Simulation summary

- amorphous Si3N4 surface with 4.3 NH2 nm⁻² and 4.3 NH nm⁻², MoO2Cl2 adsorbed on a full inhibitor layer of methanesulfonic acid (bound by MeSO3H + NH2* → CH3SO3* + NH3; 3.4 per nm²), less one molecule per cell,, simulation cell cross-section 1.16 nm²: transition-state theory on optB88-vdW//r2SCAN+rVV10 (remark: not checked against measurements; one patch of a glass that a learned potential made; the slab has a lower form; with estimated vibrations) Arrhenius activation energy Ea,des for desorption of the intact molecule, T = 400 °C 1.14 eV, 250 °C rate constant for desorption as the intact molecule, as log10(k/s⁻¹) 7.2, 400 °C rate constant for desorption as the intact molecule, as log10(k/s⁻¹) 9.6, 550 °C rate constant for desorption as the intact molecule, as log10(k/s⁻¹) 11.2
- SiOCH model surface of methylated a-SiO2 (2.8 Si-CH3/nm², 1.4 OH/nm²), GeCl4 adsorbed, simulation cell cross-section 1.45 nm²: transition-state theory on ωB97M-V//r2SCAN+rVV10 (remark: not checked against measurements; one patch of a glass that a learned potential made; the slab may have a lower form) Arrhenius activation energy Ea,des for desorption of the intact molecule, T = 250 °C 0.41 eV, 150 °C rate constant for desorption as the intact molecule, as log10(k/s⁻¹) 11.0, 250 °C rate constant for desorption as the intact molecule, as log10(k/s⁻¹) 11.9, 350 °C rate constant for desorption as the intact molecule, as log10(k/s⁻¹) 12.5, 450 °C rate constant for desorption as the intact molecule, as log10(k/s⁻¹) 12.9
- bare tungsten(110), Mo(C6H6)2 adsorbed on a full inhibitor layer of acetylacetone (enol) (bound by Hacac → C5H7O2* + ½ H2; 2.7 per nm²), less one molecule per cell,, simulation cell cross-section 1.48 nm²: transition-state theory on r2SCAN+rVV10 (remark: not checked against measurements; a structure isn't fully relaxed; with estimated vibrations) Arrhenius activation energy Ea,des for desorption of the intact molecule, T = 250 °C 2.22 eV, log10 A (s⁻¹), molecular desorption, 250 °C 17.6, 150 °C rate constant for desorption as the intact molecule, as log10(k/s⁻¹) -8.8, 250 °C rate constant for desorption as the intact molecule, as log10(k/s⁻¹) -3.8, 350 °C rate constant for desorption as the intact molecule, as log10(k/s⁻¹) -0.4
- bare ruthenium(0001), MoCl5 adsorbed on a full inhibitor layer of 3-hexyne (bound by hexyne → C6H9* + ½ H2; 3.2 per nm²), simulation cell cross-section 1.57 nm²: transition-state theory on optB88-vdW//r2SCAN+rVV10 (remark: not checked against measurements; each molecule is taken to wait as the bound ion; the adsorbed precursor is ionized, so this holds only at about one per cell; with estimated vibrations) Arrhenius activation energy Ea,des for desorption of the intact molecule, T = 400 °C 1.39 eV, 250 °C rate constant for desorption as the intact molecule, as log10(k/s⁻¹) 3.4, 400 °C rate constant for desorption as the intact molecule, as log10(k/s⁻¹) 6.4, 550 °C rate constant for desorption as the intact molecule, as log10(k/s⁻¹) 8.3
- a-Al2O3 with an OH site density of 7.2 sites/nm², (benzene)(1,3-cyclohexadiene)ruthenium adsorbed, simulation cell cross-section 1.11 nm²: transition-state theory on HSE06-D3(BJ)//r2SCAN+rVV10 (remark: not checked against measurements; includes a surface proton's move; one patch of a glass that a learned potential made; the slab has a lower form) Arrhenius activation energy Ea,des for desorption of the intact molecule, T = 250 °C 0.98 eV, 150 °C rate constant for desorption as the intact molecule, as log10(k/s⁻¹) 5.8, 250 °C rate constant for desorption as the intact molecule, as log10(k/s⁻¹) 8.1, 350 °C rate constant for desorption as the intact molecule, as log10(k/s⁻¹) 9.6, 450 °C rate constant for desorption as the intact molecule, as log10(k/s⁻¹) 10.7
- TiN(100) (clean surface), MoCl5 adsorbed on a full inhibitor layer of acetylacetone (enol) (bound by Hacac → C5H7O2* + ½ H2; 3.4 per nm²), simulation cell cross-section 1.78 nm²: transition-state theory on rev-vdW-DF2//r2SCAN+rVV10 (remark: not checked against measurements; each molecule is taken to wait as the bound ion; the adsorbed precursor is ionized, so this holds only at about one per cell; with estimated vibrations) Arrhenius activation energy Ea,des for desorption of the intact molecule, T = 400 °C 1.74 eV, 250 °C rate constant for desorption as the intact molecule, as log10(k/s⁻¹) 0.1, 400 °C rate constant for desorption as the intact molecule, as log10(k/s⁻¹) 3.8, 550 °C rate constant for desorption as the intact molecule, as log10(k/s⁻¹) 6.2
- a-HfO2 with an OH site density of 6.7 sites/nm², butanethiol adsorbed, simulation cell cross-section 1.19 nm²: transition-state theory on rev-vdW-DF2//r2SCAN+rVV10 (remark: not checked against measurements; one patch of a glass that a learned potential made) Arrhenius activation energy Ea,des for desorption of the intact molecule, T = 250 °C 0.83 eV, 150 °C rate constant for desorption as the intact molecule, as log10(k/s⁻¹) 7.9, 250 °C rate constant for desorption as the intact molecule, as log10(k/s⁻¹) 9.8, 350 °C rate constant for desorption as the intact molecule, as log10(k/s⁻¹) 11.1, 450 °C rate constant for desorption as the intact molecule, as log10(k/s⁻¹) 12.0
- bare molybdenum(110), MoO2Cl2 adsorbed on a full inhibitor layer of methanesulfonic acid (bound by MeSO3H → CH3SO3* + ½ H2; 5.9 per nm²), less one molecule per cell,, simulation cell cross-section 1.54 nm²: transition-state theory on optB88-vdW//r2SCAN+rVV10 (remark: not checked against measurements; the reference layer relaxed to a lower form; with estimated vibrations) Arrhenius activation energy Ea,des for desorption of the intact molecule, T = 400 °C 1.20 eV, 250 °C rate constant for desorption as the intact molecule, as log10(k/s⁻¹) 6.6, 400 °C rate constant for desorption as the intact molecule, as log10(k/s⁻¹) 9.2, 550 °C rate constant for desorption as the intact molecule, as log10(k/s⁻¹) 10.8
- bare copper(111), HfI4 adsorbed on a full inhibitor layer of acetylacetone (enol) (bound by Hacac → C5H7O2* + ½ H2; 2.7 per nm²), less one molecule per cell,, simulation cell cross-section 1.48 nm²: transition-state theory on optB88-vdW//r2SCAN+rVV10 (remark: not checked against measurements; the inhibitors move aside, over an unknown barrier; with estimated vibrations) Arrhenius activation energy Ea,des for desorption of the intact molecule, T = 250 °C 3.09 eV, 150 °C rate constant for desorption as the intact molecule, as log10(k/s⁻¹) -18.6, 250 °C rate constant for desorption as the intact molecule, as log10(k/s⁻¹) -11.5, 350 °C rate constant for desorption as the intact molecule, as log10(k/s⁻¹) -6.8
- hydroxylated m-ZrO2(-111) with 4.5 × 10¹⁴ bridging OH/cm², HfCl4 adsorbed on a full inhibitor layer of butanethiol (bound by BuSH + OH* → C4H9S* + H2O; 3.0 per nm²), simulation cell cross-section 1.33 nm²: transition-state theory on HSE06-D3(BJ)//r2SCAN+rVV10 (remark: not checked against measurements; with estimated vibrations) Arrhenius activation energy Ea,des for desorption of the intact molecule, T = 250 °C 2.87 eV, 150 °C rate constant for desorption as the intact molecule, as log10(k/s⁻¹) -16.9, 250 °C rate constant for desorption as the intact molecule, as log10(k/s⁻¹) -10.3, 350 °C rate constant for desorption as the intact molecule, as log10(k/s⁻¹) -5.9
- amorphous Ta2O5 with 4.7 OH per nm², bis(acetylacetonato)dicarbonylruthenium adsorbed, 1.27 nm² cell: transition-state theory on r2SCAN+rVV10 (remark: not checked against measurements; crowded by its periodic images; one patch of a glass that a learned potential made; the slab has a lower form) Arrhenius activation energy Ea,des for desorption of the intact molecule, T = 250 °C 1.64 eV, log10 A (s⁻¹), molecular desorption, 250 °C 21.3, 150 °C rate constant for desorption as the intact molecule, as log10(k/s⁻¹) 1.8, 250 °C rate constant for desorption as the intact molecule, as log10(k/s⁻¹) 5.5, 350 °C rate constant for desorption as the intact molecule, as log10(k/s⁻¹) 8.0, 450 °C rate constant for desorption as the intact molecule, as log10(k/s⁻¹) 9.9
- Mo native oxide, modeled as a-MoO3 with 4.1 OH/nm², MoCl5 adsorbed on a full inhibitor layer of 3-hexyne (bound by hexyne + H* → C6H11*; 2.7 per nm²), less one molecule per cell,, simulation cell cross-section 1.46 nm²: transition-state theory on r2SCAN+rVV10 (remark: not checked against measurements; one patch of a glass that a learned potential made; with estimated vibrations) Arrhenius activation energy Ea,des for desorption of the intact molecule, T = 400 °C 0.84 eV, log10 A (s⁻¹), molecular desorption, 400 °C 18.9, 250 °C rate constant for desorption as the intact molecule, as log10(k/s⁻¹) 10.7, 400 °C rate constant for desorption as the intact molecule, as log10(k/s⁻¹) 12.6
- bare platinum(111), HfCl4 adsorbed on a full inhibitor layer of ethanol (bound by EtOH → C2H5O* + ½ H2; 4.2 per nm²), less one molecule per cell,, simulation cell cross-section 1.67 nm²: transition-state theory on optB88-vdW//r2SCAN+rVV10 (remark: not checked against measurements; with estimated vibrations) Arrhenius activation energy Ea,des for desorption of the intact molecule, T = 250 °C 1.56 eV, 150 °C rate constant for desorption as the intact molecule, as log10(k/s⁻¹) -1.4, 250 °C rate constant for desorption as the intact molecule, as log10(k/s⁻¹) 2.2, 350 °C rate constant for desorption as the intact molecule, as log10(k/s⁻¹) 4.6
- a-TiO2 with an OH site density of 4.1 sites/nm², MoCl5 adsorbed on a full inhibitor layer of butanethiol (bound by BuSH + OH* → C4H9S* + H2O; 2.7 per nm²), less one molecule per cell,, simulation cell cross-section 1.46 nm²: transition-state theory on optB88-vdW//r2SCAN+rVV10 (remark: not checked against measurements; one patch of a glass that a learned potential made; with estimated vibrations) Arrhenius activation energy Ea,des for desorption of the intact molecule, T = 400 °C 1.73 eV, 250 °C rate constant for desorption as the intact molecule, as log10(k/s⁻¹) 1.9, 400 °C rate constant for desorption as the intact molecule, as log10(k/s⁻¹) 5.6, 550 °C rate constant for desorption as the intact molecule, as log10(k/s⁻¹) 8.0
- amorphous WO3 with 4.1 OH/nm² (model of the native oxide on W), bis(ethylcyclopentadienyl)ruthenium adsorbed on a full inhibitor layer of bis(dimethylamino)dimethylsilane (bound by SiMe2(NMe2)2 + 2 H* → SiC4H13N* + C2H7N; 2.0 per nm²), simulation cell cross-section 1.46 nm²: transition-state theory on optB88-vdW//r2SCAN+rVV10 (remark: not checked against measurements; one patch of a glass that a learned potential made; with estimated vibrations) Arrhenius activation energy Ea,des for desorption of the intact molecule, T = 250 °C 0.93 eV, 150 °C rate constant for desorption as the intact molecule, as log10(k/s⁻¹) 7.1, 250 °C rate constant for desorption as the intact molecule, as log10(k/s⁻¹) 9.3, 350 °C rate constant for desorption as the intact molecule, as log10(k/s⁻¹) 10.7
- Cu2O(100) with 5.6 bridging OH per nm² (a model of copper's native oxide), HfCl4 adsorbed on a full inhibitor layer of acetic acid (bound by AcOH + OH* → C2H3O2* + H2O; 5.6 per nm²), less one molecule per cell,, 1.43 nm² cell: transition-state theory on r2SCAN+rVV10 (remark: not checked against measurements; with estimated vibrations) Arrhenius activation energy Ea,des for desorption of the intact molecule, T = 250 °C 1.90 eV, log10 A (s⁻¹), molecular desorption, 250 °C 17.4, 150 °C rate constant for desorption as the intact molecule, as log10(k/s⁻¹) -5.3, 250 °C rate constant for desorption as the intact molecule, as log10(k/s⁻¹) -0.9, 350 °C rate constant for desorption as the intact molecule, as log10(k/s⁻¹) 2.0